Calculated properties

r2SCAN+rVV10 run on H-covered Ge(110), reaction GeCl4(g) + H* → GeCl3* + HCl(g) (exchange with a surface group; the two bonds swap partners) at a surface Ge atom, in-plane supercell area 1.36 nm² finished: TS distance between the two Ge atoms that become bonded = 2.65 Å, TS distance between the Cl and H atoms that become bonded = 2.03 Å, transition-state interatomic distance of the Ge–Cl bond broken in the reaction = 2.46 Å, transition-state interatomic distance of the Ge–H bond broken in the reaction = 1.61 Å, lower bound on the TS imaginary frequency = 291 cm⁻¹